Calculated properties

PBEsol run on sodium and gallium co-doped ZnO, rocksalt phase, at 16.7% and 16.7% of the cation sites, respectively, stress-free, one quasi-random Zn32Na8Ga8O48 cell (remark: the same calculation in r2SCAN+rVV10 missed its lab check) finished: energy difference from the wurtzite phase, E − E_wurtzite = 77.6 meV per formula unit
detailed balance with unit sticking on RPBE//rev-vdW-DF2 run on TiCpCl3 adsorbed on Si/Ti-terminated C54-TiSi2(131) (axes a < b < c) (remark: the same calculation in rev-vdW-DF2 missed its lab check on binding energies; some starts fell apart, so it may be short-lived) finished: log10 k_des (s⁻¹) at 200 °C = 8.9, log10 k_des (s⁻¹) at 300 °C = 10.4, log10 k_des (s⁻¹) at 400 °C = 11.5
r²SCAN run on O vacancy with added N near the interface of SiO₂ on Si₀.₇₅Ge₀.₂₅(001) strained to Si, 0.3 Å into the Si0.75Ge0.25 from interface 1 (remark: one site in one model; one charge is only metastable; the same calculation in HSE06 missed its lab check) finished: ε(0/-1) − E_VBM, Si₀.₇₅Ge₀.₂₅ = -0.13 eV
r²SCAN+rVV10 run on Mg-doped polar orthorhombic (Pca2_1) HfO₂ with Mg on 3.12% of cation sites, compensating vacancies on 1.56% and uncompensated vacancies on 1.56% of the O sites, stress-free, one quasi-random Hf31MgO62 cell, single domain, axis 1 the long one and 3 along the polarization as counted from fluorite (remark: not checked against measurements) finished: C44 = 90 GPa, C55 = 89 GPa, C66 = 127 GPa
r²SCAN+rVV10 run on wurtzite ZnO(0001) with a bridging hydroxyl coverage of 5.6 OH/nm², reaction O-In(NMe2)2* + H2O → O-In(NMe2)(OH)* + HNMe2 (co-reactant's ligand exchange; following O-H* + In(NMe2)3 → O-In(NMe2)2* + HNMe2; the grafted In is bonded to one O and one OH of the surface), 1.08 nm² cell (remark: this method missed its lab check on barriers; a barrierless path may exist; the polar slab has an unscreened field; the reference surface relaxed to a lower form) finished: activation energy from an intermediate = 0.11 eV, transition-state energy relative to the separated reactants = -1.14 eV, E_b,rev from an intermediate state = 0.27 eV, max(E_j − E_i) over all states i and later states j of the reaction path, including the desorbed state = 1.44 eV
PBEsol on HSE06 geometries run on rutile TiO2 in P42/mnm, vanadium (V, which isn't a vacancy) on Ti's site, charge -1, spin 1, about D2h symmetry, nucleus: V with 6 O at 2.00 to 2.01 Å, part of the defect and with the most spin finished: net unpaired spin inside the atomic Voronoi polyhedron = 1.557 electrons
rev-vdW-DF2//r²SCAN+rVV10 run on bare Ge(100), with buckled dimers (p(2×2)), reaction InMe2* → InMe* + Me* (further dissociation; following InMe3 → InMe2* + Me*; the grafted In is bonded to two Ge of the surface), 1.28 nm² cell (remark: not checked against measurements) finished: ΔE_rxn = -0.64 eV, best-site reaction energy to the product, among the sites sampled = -0.91 eV
PBEsol run on Ir(111) + 1/4 ML O (fcc hollows, 2×2), band of the rock of CH2 bonded to two C (mixed with the twist of CH2 bonded to C and Ir; bend of CH bonded to two C and Ru; the higher in wavenumber of 2 such; one mode per cell) at the reacting site after the step Ru(EtCp)2 → C14H17Ru* + H* (Ru(EtCp)2 dissociates at a C-H bond of an ethyl's CH3), 1.0 nm² cell (remark: such values missed their lab check in r2SCAN+rVV10; the product may have lower forms) finished: ω_harm = 816 cm-1
r²SCAN run on H_i in a-Al-Sn-Zn-O (Al:Sn:Zn = 1:2:4), charge -1, as a hydroxyl whose O is bonded to Zn at 1.96 Å, Sn at 2.11 Å, with the next O 1.68 Å from H (remark: a learned potential made the glass; this method's wavenumbers just missed their lab check) finished: ω(O-H), harmonic stretch = 3243 cm-1, r(O–H) = 0.987 Å, Bader charge of H = 0.61 e
PBEsol ΔSCF on r²SCAN+rVV10 geometries run on clean Pd(111), surface Pd atom (bonded to H and 9 Pd; level with the adsorbate-free surface's top heavy atom; one of 2 alike) beside reacted SiH(NMe2)3 (split into C6H18N3Si (on Pd) and H (on Pd)), coverage 0.95 per nm² (remark: its lab check passed, but had no case like this; other products may be lower) finished: Pd 3d5/2 core-level binding energy (CLBE, Fermi-level reference, aligned to one measured peak) = 335.08 eV, Pd 3d5/2 chemical shift referenced to the substrate's own Pd 3d5/2 line = -0.01 eV
PBEsol run on Ag in Fm-3m, V migration by the vacancy mechanism, path: the lowest for long-range travel, on Ag's site, paired with a vacancy of Ag (remark: a rival form or path lies close; this method missed its lab check) finished: diffusion barrier at -1.5% volume change under isotropic (hydrostatic) strain = 0.915 eV, diffusion barrier at +1.5% volume change under isotropic (hydrostatic) strain = 0.859 eV, activation energy for migration in the most favorable orientation, (111) biaxial strain of -2% = 0.918 eV, activation energy for migration in the most favorable orientation, (111) biaxial strain of +2% = 0.815 eV, migration energy at -1% strain under uniaxial stress along [100], most favorable orientation = 0.859 eV, migration energy at +1% strain under uniaxial stress along [100], most favorable orientation = 0.825 eV
r²SCAN run on polar orthorhombic Hf₀.₅Zr₀.₅O₂ (Pca2₁) with N on 3.12% of anion sites, charge-compensated by vacancies on 1.56% of O sites, (111) film at +2% biaxial strain, one quasi-random Hf16Zr16O61N2 cell, single domain, axis 1 the long one and 3 along the polarization as counted from fluorite (remark: not checked against measurements) finished: C44 = 79 GPa, C55 = 60 GPa, C66 = 100 GPa
r²SCAN with a full core hole run on amorphous In-Ga oxide (In:Ga = 2:1), O atom (neighbours Ga at 1.92 Å (which has 6 O), Ga at 1.97 Å (5 O), In at 2.06 Å (5 O); 2.52 Å from the defect) at an O vacancy (charge 0; the missing O was bonded to 2 In and 1 Ga; nearest metals Ga at 1.5 Å, In at 1.9 Å, In at 2.4 Å, In at 3.2 Å and Ga at 3.3 Å) (remark: such values missed their lab check; a learned potential made the glass) finished: chemical shift of the O K absorption edge onset vs. the same atom with the defect absent = -0.25 eV, centre-of-gravity shift of the O K-edge absorption spectrum with respect to the same atom in the defect-free cell = -0.18 eV
binary-encounter-Bethe (BEB) theory on G0W0 levels//ωB97X-D3(BJ) run on gaseous MoCl3(NMe2), name: trichloro(dimethylamido)molybdenum (remark: not checked against measurements) finished: peak total electron-impact ionisation cross-section = 24.0 Å², electron energy at the peak of the ionisation cross section = 70 eV
rev-vdW-DF2 run on the reaction SiI2OH* → SiIOH* + I* on Si-terminated hexagonal MoSi2(10-11) (remark: the barrier may be too low, as DFT didn't follow the whole path) finished: TS Si···I distance (bond cleavage) = 3.37 Å, magnitude of the imaginary frequency at the transition state in the rigid-slab approximation = 47 cm-1, net QTAIM charge on the adsorbate in the transition state = -0.61 e, ZPE(TS) − ZPE(reactant state) = -0.02 eV
rev-vdW-DF2 run on ZrCp(NMe2)3 adsorbed on bare TiN(111), ending in Ti, coverage 0.68 per nm², intact (remark: may include a change of the slab's magnetic state; at best metastable, as a reacted form is lower in r2SCAN+rVV10) finished: shortest bond from adsorbate N to surface Ti = 2.17 Å
HSE06 ΔSCF on r²SCAN geometries run on amorphous oxide of In and Zn in the atomic ratio 1:5, Zn atom (neighbours O at 1.98, 1.98 and 2.00 Å; H at 1.69 Å; nearest metal Zn at 2.92 Å; 1.69 Å from the defect) at an O vacancy holding two H (charge +2; as one H on metal and a hydroxyl; the missing O was bonded to 2 In and 2 Zn; nearest metals Zn at 1.9 Å, Zn at 1.9 Å, In at 2.6 Å, In at 2.9 Å and Zn at 3.3 Å) (remark: not checked against measurements; a learned potential made the glass; without the cell's charged background, about 0.2 eV higher per unit of positive charge) finished: Zn 2p core-level shift (CLS) from the mean Zn binding energy in the pristine film = 0.12 eV
rev-vdW-DF2 run on Si₂H₆* → 2 SiH₃* on Si-terminated CoSi₂(111) with 9.9 nm⁻² of preadsorbed Cl, 1.12 nm² cell (remark: this method missed its lab check on clean surfaces' barriers; the surface itself rearranges; the layer rearranges into a lower form than its reference; an adsorbed state may be short-lived; the layer has a lower arrangement that the search missed; the layer rearranges into a higher form than its reference, and a lower one may exist; may include a further rebuilding of the surface; no saddle, and the path may rise further) finished: highest energy on the proposed pathway, referenced to products adsorbed on separate slabs = 2.71 eV
r²SCAN with half a core hole run on amorphous oxide of Ga and Zn in the atomic ratio 1:2, mean spectrum of 8 random O atoms, defect-free, quenched sample 1, 1 eV broadening, energy scale calibrated to ZnO's measured peak (remark: not checked against measurements; a learned potential made the glass) finished: cross-section at the top of the only O K-edge NEXAFS peak = 1.06 Mb
r²SCAN+rVV10 run on clean AlN(10-10), reaction Al(CH3)3(g) → Al(CH3)2* + CH3* (dissociative adsorption; Al(CH3)2 goes to the N atom and CH3 to the Al atom) at two top atoms that face each other across a trough (bare Al and bare N), 1.23 nm² cell (remark: the saddle may be that of another motion) finished: zero-point vibrational contribution to the activation energy out of the adsorbed precursor state = -0.01 eV, zero-point vibrational energy (ZPVE) correction to the TS energy, relative to the separated reactants = 0.00 eV
LAK on r²SCAN geometries run on amorphous oxide of Ga and Zn in the atomic ratio 5:1, O atom (bonded to 3 Ga; 3.36 Å from the defect) at an O vacancy (charge +2; the missing O was bonded to 3 Ga; nearest metals Ga at 2.6 Å, Ga at 2.7 Å, Ga at 2.8 Å, Ga at 3.0 Å and Ga at 3.4 Å) (remark: such values missed their lab check; a learned potential made the glass) finished: NQCC C_Q for ¹⁷O = 4.56 MHz
rev-vdW-DF2 run on heterostructure of monolayer GaS on polar monolayer α-In₂Se₃, 2×2 on √3×√3 cells, rotated by 30°, the polar layer strained to fit, the polar layer's dipole towards GaS, which lies on its fourfold side (remark: not checked against measurements; sensitive to the choice of valence shells) finished: interlayer binding energy E_b = 12.18 meV/Å², interlayer gap Δz between the interfacial atomic planes = 3.390 Å
ωB97M-V on a saddle from the learned potential OrbMol-v2 run on gas-phase addition reaction of RuO₄ with H₂S giving RuO₃(OH)(SH) (remark: not checked against measurements; DFT didn't confirm this saddle) finished: saddle-point electronic energy on the singlet PES relative to the reactant asymptote = 103.6 kJ/mol
HSE06-D3(BJ) on r²SCAN+rVV10 geometries run on one NH3 molecule on free-standing monolayer 1H-MoS2 with a vacancy of one Mo and all its six S neighbours, chemisorbed (remark: one such state, which may not be the lowest) finished: M_tot (spin) = 2 Bohr magnetons, largest antiparallel atomic moment, magnitude in the PAW sphere = 0.50 Bohr magnetons, largest on-site moment in the PAW sphere, magnitude = 0.88 Bohr magnetons, theoretical Γ–Γ electronic gap with 74 membrane atoms per supercell = 0.77 eV